DFT results

| Formula | Case | Theory | Remark | Computed widest gap near the Fermi level [eV] |
|---|---|---|---|---|
| Cu2CrS4 | neutral Cu vacancy in a sheet, 28 atoms/cell | DFT-PBEsol | doubtful | 0.259 |